| Formula | Space group | Case | Method | Remark | Result |
|---|---|---|---|---|---|
| zinc-blende SiGe | F-43m | Sb on Si's site next to interstitial H, an ordered alloy, net spin 0 μB at charge +2 and 1 μB at charge +1, in a metastable form at charge +1 | HSE | one charge is never the lowest (negative U); the pair isn't bound at some charges; from an extrapolated curve; such barriers missed their lab check, and real ones can be far lower | electron capture barrier E_b (classical, CCD, initial charge state q = +2) 0.71 eV |
| Mo-site Pt in free-standing 2H-MoTe2 single layer | - | - | r²SCAN+rVV10 | such values missed their lab check | E(0/-) - E_VBM 0.86 eV; E_CBM - E(0/-) 0.31 eV; ε(0/-1) vs. vacuum -4.22 eV; E(-/2-) - E_VBM 1.40 eV; E_CBM - E(-/2-) -0.23 eV; ε(-1/-2) vs. vacuum -3.68 eV |
| bcc Mo(110) / 44.3 O atoms per nm² / bcc W(110) junction | - | stacking listed from the bottom, up to 0.3% strain, close-packed rows aligned | LDA + Landauer transport | the same calculation in r2SCAN missed its lab check on sharp joins of pure metals; an idealized interface; its magnetic state is unsure; a lower structure may exist | resistance-area product 6.13 fΩ m²; average electron reflection coefficient, incident from the bottom Mo 88.3 %; 1 − T̄ for electrons incident from the upper W (T̄ = mean transmission probability) 84.7 %; area-normalised Landauer conductance, G/A 0.1412 ×10¹⁵ S/m² |
| BaP2Pd2 | P4/mmm, no. 123 | r2SCAN-optimized geometry | r²SCAN + SOC + Boltzmann transport with a constant mean free path | not checked against measurements | relative resistivity change in a transverse magnetic field (orbital effect, averaged over three axes, B times mean free path of 100 T nm) 0.37 %; relative resistivity change in a transverse magnetic field (orbital effect, averaged over three axes, B times mean free path of 1000 T nm) 12 %; longitudinal orbital MR ratio [ρ(B) − ρ(0)]/ρ(0) at Bℓ = 100 T nm, three-axis mean 0.086 %; longitudinal orbital MR ratio [ρ(B) − ρ(0)]/ρ(0) at Bℓ = 1000 T nm, three-axis mean 2.1 % |
| cyclo[CH(O)CHCH2CH2CHCH]_ads → cyclo[CH(O)CHCH2CHCHCH]_ads + H_ads at the iridium (211) surface | - | - | r²SCAN+rVV10//rev-vdW-DF2 | the same calculation in rev-vdW-DF2 missed its lab check | energy barrier for the surface reaction from the adsorbed initial state 0.16 eV |
| AsGa | F-43m, no. 216 | S_As at the (111) extrinsic stacking fault, q = +1 | PBEsol on rescaled r²SCAN geometries (VASP) | not checked against measurements; uncertain by about 0.005 eV from the potential step across the fault | dopant segregation energy at the site closest to the fault plane, taken from the side of the polar fault with the lower dopant energy, negative values meaning segregation is favored -0.001 eV; dopant segregation energy at the most favorable site near the fault, taken from the side of the polar fault with the lower dopant energy, negative values meaning segregation is favored -0.021 eV |
| amorphous HfO2 with 6.7 OH per nm² | - | reaction O-H* + HfI4 → O-HfI3* + HI at a full inhibitor layer of trimethoxy(propyl)silane (bound by Si(nPr)(OMe)3 + H* → SiC5H13O2* + CH4O; 2.5 per nm²), 1.19 nm² cell, gas at 10 Pa | transition-state theory on HSE06-D3(BJ)//r²SCAN+rVV10 | not checked against measurements; an unconfirmed saddle; one patch of a glass that a learned potential made; with estimated vibrations | Arrhenius activation energy E_a with the adsorbed state as initial state, T = 250 °C 0.44 eV; base-10 logarithm of the unimolecular rate constant from the adsorbed state in s⁻¹ at 250 °C 7.9; log10 k_r (reverse reaction, k_r in s⁻¹) at 250 °C 3.3; log10 of the reaction probability per surface collision at 250 °C -3.4 |
| the reaction SiHOC(CH3)(CHC(CH3)(O))* → acac* + SiH* on Si-terminated NiSi2(111) | - | acac: acetylacetonate | harmonic transition-state theory on r²SCAN+rVV10//rev-vdW-DF2 | the same calculation in rev-vdW-DF2 missed its lab check on barriers | log10(k_1/s⁻¹), forward step, T = 200 °C -0.8; log10(k_1/s⁻¹), forward step, T = 300 °C 1.8; log10(k_1/s⁻¹), forward step, T = 400 °C 3.6; base-10 logarithm of the per-site reverse rate constant in s⁻¹ at 300 °C and unit coverages 6.6 |
| reaction Ta(CH3NCH2)(N(CH3)2)* → Ta(N(CH3)2)* + CH3NCH2* on N-terminated ε-TaN(10-11) | - | - | r²SCAN+rVV10//rev-vdW-DF2 | this method puts whole depositions too far uphill | reaction energy with each species adsorbed separately -0.09 eV |
| TiBr4 adsorbed on the clean Ru(0001) surface | - | not dissociated, surface concentration 0.99E14 cm-2 | r²SCAN+rVV10 | partly dissociated, with a bond stretched by over 18% | sum of the net atomic Bader charges over the adsorbate -0.45 e; adsorption-induced work function change -0.62 eV |
| N2 adsorbed on the clean Ti(0001) surface | - | not dissociated, surface concentration 0.84E14 cm-2 | vdW-DF2 | - | closest bonding distance of adsorbate N to surface Ti 1.97 Å |
| one Zn atom on a freestanding ML h-BN membrane with a single B-site vacancy (V_B) | - | - | rev-vdW-DF2 on r²SCAN+rVV10 geometries | the same calculation in r2SCAN+rVV10 missed its lab check | binding energy at the most stable site, relative to the free atom (positive = bound) 4.54 eV; penetration transition-state energy vs. free atom -3.81 eV; energy of the lowest-energy site referenced to the adatom on the pristine sheet -4.42 eV; energy of the penetration transition state referenced to the adatom on the pristine sheet -3.69 eV |
| gas-phase ion-pair formation e⁻ + SiMe3(acac) → SiMe2(acac)⁺ + CH3⁻ + e⁻ | - | acac: acetylacetonato | PBE0-D3(BJ)//ωB97X-D3(BJ) | not checked against measurements | thermodynamic energy threshold E_thr at 0 K 7.27 eV |
| Si(001)-2×1 with all other surface sites capped by H | - | band of the Ge-N stretch of NH2 bonded to Ge (mixed with the wag of NH2 bonded to Ge; the lower in wavenumber of 2 such; one mode per cell) at the reacting site after the step NH3(g) → NH2* + H* (at the two atoms of one dimer (bare Ge and bare Ge)), lateral cell size 2.4 nm² | GGA-PBEsol | the product may have lower forms | mean length of the bonds involved in the stretch 1.859 Å |
| GaMe3 adsorbed on Mo(110), with half a layer of O in threefold hollows (2×1) | - | not dissociated, surface concentration 0.89E14 cm-2 | vdW-DF2 | not checked against measurements; at best metastable, as a reacted form is lower in r2SCAN+rVV10 | adsorbate binding energy E_b (more negative = stronger binding) -0.66 eV |
| gas-phase dissociative electron attachment e⁻ + PH2(OMe) → PH2 + OCH3⁻ | - | - | B2GP-PLYP-D3(BJ)//ωB97X-D3(BJ) | not checked against measurements | thermodynamic energy threshold E_thr at 0 K 1.83 eV |